Calculated properties

CrSi (chromium monosilicide) (P2$_{1}$/c) was studied in r²SCAN, where its mean distance from the Cr site to its 13 nearest neighbours equals 2.605 Å.